DFT results

rutile TiO2 (P42/mnm), Os on Ti's site, charge +2, spin 1, about C2h symmetry, nucleus: Ti with 6 O at 1.84 to 2.09 Å, 3.05 Å from the atom with the most spin, mean of 2 alike
functional: r2SCAN on HSE06 geometries
remark: hardly checked against measurements for such a metal; in a test radical the isotropic part was over 25% off the all-electron value
isotropic HFCC of titanium-47: -6.48 MHz
dipolar hyperfine constant T for ⁴⁷Ti (A∥ = a_iso + 2T): -0.67 MHz